First-principles data

Pb2GeSi5 in Cmm2, No. 35, uniaxial strain ∥ [001]: +1.6% by PBE -> strain energy 1.436 meV per atom, tension-positive uniaxial stress 1.147 GPa
Sn4Ge9Si3 in Cm, No. 8, under biaxial strain of -1% in the (100) plane by MACE-MPA-0 (machine-learned potential) -> strain energy 1.939 meV per atom, average in-plane stress (tensile positive) -1.238 GPa
SiSn in Cm, -0.75% biaxial strain in the (001) plane by GFN1-xTB (tight binding) -> strain energy 0.871 meV per atom, average in-plane stress (tensile positive) -0.626 GPa
GeSi5N8 in Pm, No. 6, under biaxial strain of -2.4% in the (001) plane by SevenNet-0+D3(BJ) (machine-learned potential) -> strain energy 16.73 meV per atom, average in-plane stress (tensile positive) -10.58 GPa
NaTaN2 in R-3m, No. 166, (0001)-plane biaxial strain: +4.5%, cell clamped out of plane by LDA -> strain energy 70.51 meV per atom, average in-plane stress (tensile positive) 19.89 GPa
zinc-blende cadmium sulphide in F-43m, No. 216, uniaxial strain ∥ [001]: -1.5% by PW91 -> strain energy 0.497 meV per atom, tension-positive uniaxial stress -0.360 GPa
Cu2ZnSnSSe3 in Cm, No. 8, under biaxial strain of +2% in the (001) plane by PBEsol -> strain energy 3.670 meV per atom, average in-plane stress (tensile positive) 1.375 GPa
AgInPCl in P3m1, +4.5% biaxial strain in the (10-10) plane, other dimensions held by PET-OMAD-S+D3(BJ) (machine-learned potential) -> strain energy 33.90 meV per atom, average in-plane stress (tensile positive) 4.371 GPa